r2SCAN meta-GGA run on LaZn2 (space group Imma), biaxially strained by +1.6% in the (001) plane finished: maximum first-shell bond length around lanthanum = 3.941 Å, out-of-plane strain normal to (001) = -2.355 %
DFT (PBE) run on LaAu3SiAl (space group P2/m), uniaxial strain ε = -3% along [100] finished: maximum first-shell bond length around lanthanum = 3.644 Å, mean strain normal to the load axis = 1.020 %
DFT-LDA run on orthorhombic lanthanum tantalate, biaxially strained by +1% in the (001) plane finished: maximum first-shell bond length around lanthanum = 2.926 Å
r2SCAN meta-GGA run on LaAu (space group Cmcm) finished: maximum first-shell bond length around lanthanum = 3.247 Å
DFT (PBEsol) run on LaNiGa2 (space group Cmmm), at 3 gigapascals finished: maximum first-shell bond length around lanthanum = 3.310 Å, volume change = -2.981 %
DFT (PBEsol) run on LaAg2 (space group Imma), +1% biaxial strain in the (010) plane finished: maximum first-shell bond length around lanthanum = 3.570 Å, out-of-plane strain normal to (010) = -1.568 %
DFT (PBEsol) run on LaScSi2O7 (space group C2), at 4 gigapascals finished: maximum first-shell bond length around lanthanum = 2.566 Å, volume change = -2.957 %
r2SCAN meta-GGA run on LaZrNO2 (space group Pmma), at 5 gigapascals finished: maximum first-shell bond length around lanthanum = 2.411 Å, volume change = -2.788 %
DFT (PBEsol) run on LiLaIn6 (space group P4/mmm) finished: maximum first-shell bond length around lanthanum = 3.348 Å
DFT (PBEsol) run on KLaTi2O6 (space group Amm2), biaxially strained by +0.5% in the (001) plane finished: maximum first-shell bond length around lanthanum = 2.773 Å, out-of-plane strain normal to (001) = -0.337 %
r2SCAN meta-GGA run on Ba2LaNbO6 (space group C2/m), biaxially strained by -0.8% in the (010) plane finished: maximum first-shell bond length around lanthanum = 2.385 Å, out-of-plane strain normal to (010) = 0.715 %
DFT (PBE) run on LiLaPbP2 (space group Pmmm), uniaxial strain ε = +1.5% along [100] finished: maximum first-shell bond length around lanthanum = 3.144 Å, mean strain normal to the load axis = -0.248 %
DFT (PBEsol) run on La3Al3N2O6 (space group Cm), uniaxial strain ε = -1.5% along [010] finished: maximum first-shell bond length around lanthanum = 2.678 Å, mean strain normal to the load axis = 0.429 %
DFT (PBEsol) run on LaBi2 (space group Cmce), biaxially strained by -1% in the (010) plane finished: maximum first-shell bond length around lanthanum = 3.508 Å, out-of-plane strain normal to (010) = 0.516 %
DFT (PBEsol) run on CeLaZn4 (space group Imm2), biaxially strained by -0.75% in the (001) plane finished: maximum first-shell bond length around lanthanum = 3.874 Å, out-of-plane strain normal to (001) = 1.163 %
DFT (PBEsol) run on LaNiZn2 (space group Cmmm), uniaxial strain ε = +3.6% along [010] finished: maximum first-shell bond length around lanthanum = 3.466 Å, mean strain normal to the load axis = -1.440 %
DFT (PBE) run on La3NbO7 (space group Cmcm), +2% biaxial strain in the (001) plane finished: maximum first-shell bond length around lanthanum = 2.844 Å, out-of-plane strain normal to (001) = -1.183 %
r2SCAN meta-GGA run on LaMnO3 (space group Pnma) finished: maximum first-shell bond length around lanthanum = 2.800 Å
r2SCAN meta-GGA run on LaScBr4Cl2 (space group Pm), uniaxial strain ε = -0.75% along [001] (remark: doubtful: the cell may not be fully relaxed) finished: maximum first-shell bond length around lanthanum = 3.497 Å, mean strain normal to the load axis = -0.844 %
DFT (PBEsol) run on LaCN2Cl (space group P2_1/m), biaxially strained by +1.5% in the (001) plane finished: maximum first-shell bond length around lanthanum = 2.633 Å, out-of-plane strain normal to (001) = -1.206 %
PBE+D3(BJ) run on LaYTe6 (space group Amm2), biaxially strained by +1.6% in the (001) plane finished: maximum first-shell bond length around lanthanum = 3.373 Å, out-of-plane strain normal to (001) = -1.026 %
DFT (PBEsol) run on La4Mn3FeSi4 (space group Pmm2) finished: maximum first-shell bond length around lanthanum = 3.363 Å
DFT (PBE) run on La2Y3LuO9 (space group Cm), biaxially strained by -1% in the (100) plane finished: maximum first-shell bond length around lanthanum = 2.840 Å, out-of-plane strain normal to (100) = 1.095 %
DFT (PBEsol) run on LaYTaNbO8 (space group P2), biaxially strained by +0.75% in the (001) plane finished: maximum first-shell bond length around lanthanum = 2.597 Å, out-of-plane strain normal to (001) = -0.568 %